Calculated properties

[r2SCAN+rVV10] antiperovskite Sr3PbO [No. 221]: lightness (L*) = 66, CIELAB a* = 1, b* = -3, CIELAB chroma = 3